Computed values

## an extra Ir atom in porous organosilicate glass (SiCOH) with two methyl groups to three Si, charge +1, Fermi level at mid-gap, mean over cells' lowest sites
DD-PBE0 on r2SCAN geometries results
remark: not checked against measurements; the glass is a bond-switching model
solution energy with a gas-phase Ir atom as reference: -2.11 eV

## molybdenum mononitride (Pnma), vanadium at the Mo position, Δμi ≤ 0 and vacancy E_f ≥ 0 as the only bounds on the rich limits, no limits from other compounds
optB86b-vdW on r2SCAN geometries results
remark: not checked against measurements; the perfect host can distort, which makes this less sure
V impurity formation energy in the Mo-rich limit, referenced to bulk V: -1.26 eV
V impurity formation energy in the N-rich limit, referenced to bulk V: -2.34 eV

## one Ca interstitial in phosphorus-doped silica glass with one P per eight Si, charge state 0, ground-state site in each structural model, averaged over models
PBEsol on r2SCAN geometries results
remark: not checked against measurements; the glass is a bond-switching model
solution energy with respect to elemental bulk Ca: -2.80 eV
solution energy with a gas-phase Ca atom as reference: -4.90 eV

## IrAl (Pm-3m), Ar at an interstitial site, lowest-energy site, Ar coordinated by 4 Al and 2 Ir, relative to Ar gas
r2SCAN+rVV10 on rescaled r2SCAN geometries results
remark: not checked against measurements; the real crystal is probably full of vacancies, unlike this ideal one; the small cell strains the interstitial, raising its energy
E_sol (no ZPE): 14.98 eV
solution energy with zero-point vibrational energy (ZPVE) evaluated at the r2SCAN level: 15.04 eV

## Au (Fm-3m), interstitial C, most stable site, C next to 4 Au, C taken from CH4 with release of H2
r2SCAN+rVV10 on rescaled r2SCAN geometries results
remark: the same calculation in r2SCAN missed its lab check on heats of solution
E_sol (no ZPE): 5.54 eV
solution energy with zero-point vibrational energy (ZPVE) evaluated at the r2SCAN level: 4.97 eV

## Pd interstitial in hydrogenated amorphous silicon carbonitride (a-SiCN:H, 39 at.% H), charge state 0, ground-state site in each structural model, averaged over models
PBEsol on r2SCAN geometries results
remark: not checked against measurements; the glass is a bond-switching model
solution energy with respect to elemental bulk Pd: 0.84 eV
solution energy with a gas-phase Pd atom as reference: -3.60 eV

## an extra Ga atom in amorphous HfO2, charge 0, mean over cells' lowest sites
r²SCAN results
remark: not checked against measurements; a learned potential made the glass; charge or spin leaves the guest in some cells; the glass settled further in some cells
solution energy with respect to elemental bulk Ga: 2.14 eV
solution energy with a gas-phase Ga atom as reference: -0.70 eV

## rhodium silicide (Pnma), Mo at the Si position, Δμi ≤ 0 and vacancy E_f ≥ 0 as the only bounds on the rich limits, no limits from other compounds
r²SCAN results
remark: not checked against measurements
Mo impurity formation energy in the Rh-rich limit, referenced to bulk Mo: 1.90 eV
Mo impurity formation energy in the Si-rich limit, referenced to bulk Mo: 3.59 eV

## V2N (P-31m), Mo on V's site
PBEsol on r2SCAN geometries results
remark: not checked against measurements
defect formation energy of dissolved Mo, chemical potentials fixed by bulk Mo and bulk V: 1.10 eV

## Nb₄N₃ (I4/mmm), Fe at an interstitial site
PBEsol on r2SCAN geometries results
remark: not checked against measurements
Fe defect formation energy (reference: elemental bulk Fe): 2.94 eV

## Rh atom inserted into amorphous Ge₂As₃Se₅, q = +3, midgap Fermi level, mean over the most stable site in each supercell
DD-PBE0 on r2SCAN geometries results
remark: not checked against measurements; a learned potential made the glass; the guest binds to a flaw of the glass in some cells; the glass settled further in some cells
solution energy with a gas-phase Rh atom as reference: -3.74 eV

## Ta₅N₆ (P6₃/mcm), Au at the N position
PBEsol on r2SCAN geometries results
remark: not checked against measurements
dissolution energy of Au with bulk Au and N₂ as reference states: 5.31 eV

## hafnium diboride (P6/mmm), Pt at the Hf position
PBEsol on r2SCAN geometries results
remark: not checked against measurements; may not be converged with the cell's size
defect formation energy of dissolved Pt, chemical potentials fixed by bulk Pt and bulk Hf: 5.76 eV

## W2C (P-31m), Ir on C's site, the lowest of the inequivalent sites, rich limits set by the pure elements or spontaneous vacancies, ignoring other compounds
PBEsol on r2SCAN geometries results
remark: not checked against measurements
Ir impurity formation energy in the W-rich limit, referenced to bulk Ir: 4.60 eV
Ir impurity formation energy in the C-rich limit, referenced to bulk Ir: 4.81 eV

## single Fe impurity in OSG (SiCOH) with a CH3/Si ratio of 1, q = +2, midgap Fermi level, mean over the most stable site in each supercell
HSE06 on r2SCAN geometries results
remark: not checked against measurements; the glass is a bond-switching model
solution energy with a gas-phase Fe atom as reference: -0.27 eV

## tantalum mononitride (P-6m2), Pd at the Ta position
r²SCAN results
remark: not checked against measurements
defect formation energy of dissolved Pd, chemical potentials fixed by bulk Pd and bulk Ta: 4.18 eV

## an extra Mo atom in amorphous GeSe, charge +6, Fermi level at mid-gap, mean over cells' lowest sites
PBEsol on r2SCAN geometries results
remark: not checked against measurements; a learned potential made the glass
solution energy with respect to elemental bulk Mo: 2.97 eV
solution energy with a gas-phase Mo atom as reference: -4.14 eV

## Mo2C (Pbcn), interstitial Nb
PBEsol on r2SCAN geometries results
remark: not checked against measurements; it pushes an atom of Mo off its site
Nb defect formation energy (reference: elemental bulk Nb): 5.12 eV

## an extra Fe atom in amorphous Al2O3, charge -1, Fermi level at mid-gap, mean over cells' lowest sites
r2SCAN+rVV10 on r2SCAN geometries results
remark: not checked against measurements; a learned potential made the glass
solution energy with respect to elemental bulk Fe: 4.81 eV
solution energy with a gas-phase Fe atom as reference: -0.08 eV

## Ni2Al3 (P-3m1), Cu on Ni's site, rich limits set by the pure elements or spontaneous vacancies, ignoring other compounds
optB86b-vdW on r2SCAN geometries results
remark: not checked against measurements
Cu impurity formation energy in the Ni-rich limit, referenced to bulk Cu: 0.84 eV
Cu impurity formation energy in the Al-rich limit, referenced to bulk Cu: -0.70 eV

## niobium monocarbide (Fm-3m), Cr at an interstitial site
optB86b-vdW on r2SCAN geometries results
remark: not checked against measurements
Cr defect formation energy (reference: elemental bulk Cr): 5.78 eV

## platinum dialuminide (Fm-3m), Ga at the Pt position, Δμi ≤ 0 and vacancy E_f ≥ 0 as the only bounds on the rich limits, no limits from other compounds
RPBE on r2SCAN geometries results
remark: not checked against measurements
Ga impurity formation energy in the Pt-rich limit, referenced to bulk Ga: 2.23 eV
Ga impurity formation energy in the Al-rich limit, referenced to bulk Ga: -0.40 eV

## MgSiO₃ in the amorphous state, one H2O molecule, site of lowest insertion energy in one supercell, nearest atom of the unperturbed glass 2.22 Å from its center, tightest contact H–O 1.68 Å
rev-vdW-DF2 on r2SCAN+rVV10 geometries results
remark: not checked against measurements; a learned potential made the glass; for the intact gas, which may also react with the glass
ΔE_sol (free gas → dissolved state, negative if exothermic): -1.20 eV

## interstitial Rh in a bond-switching model of normal-density amorphous SiO₂, charge state 0, ground-state site in each structural model, averaged over models
r²SCAN results
remark: not checked against measurements; the glass is a bond-switching model
solution energy with respect to elemental bulk Rh: 3.73 eV
solution energy with a gas-phase Rh atom as reference: -1.68 eV

## Ni3Si (Pm-3m), Ru on Ni's site
RPBE on r2SCAN geometries results
remark: not checked against measurements
defect formation energy of dissolved Ru, chemical potentials fixed by bulk Ru and bulk Ni: 0.78 eV

## Pt atom inserted into amorphous TaC, largest-void insertion with ionic relaxation, mean of the per-site values
r²SCAN results
remark: not checked against measurements; a learned potential made the glass; the glass settled further at some sites
solution energy with respect to elemental bulk Pt: -0.54 eV

## zirconium diboride (P6/mmm), Sb at an interstitial site
r²SCAN results
remark: not checked against measurements; may not be converged with the cell's size; it pushes an atom of B off its site
Sb defect formation energy (reference: elemental bulk Sb): 12.76 eV

## ScAl (Pm-3m), La at the Al position
r²SCAN results
remark: not checked against measurements; may not be converged with the cell's size
defect formation energy of dissolved La, chemical potentials fixed by bulk La and bulk Al: 2.80 eV

## titanium (P6₃/mmc), substitutional Na dopant
PBEsol on r2SCAN geometries results
remark: not checked against measurements
Na defect formation energy (reference: elemental bulk Na): 2.42 eV

## molybdenum monocarbide (P-6m2), In at an interstitial site
r²SCAN results
remark: not checked against measurements; it pushes an atom of C off its site
In defect formation energy (reference: elemental bulk In): 12.16 eV

## molybdenum disilicide (I4/mmm), F at an interstitial site, lowest-energy site, F referenced to gas-phase F₂
r2SCAN+rVV10 on rescaled r2SCAN geometries results
remark: not checked against measurements
E_sol (no ZPE): 2.32 eV
solution energy with zero-point vibrational energy (ZPVE) evaluated at the r2SCAN level: 2.36 eV

## dinickel silicide (Pnma), La at the Si position, Δμi ≤ 0 and vacancy E_f ≥ 0 as the only bounds on the rich limits, no limits from other compounds
RPBE on r2SCAN geometries results
remark: not checked against measurements
La impurity formation energy in the Ni-rich limit, referenced to bulk La: 1.63 eV
La impurity formation energy in the Si-rich limit, referenced to bulk La: 3.17 eV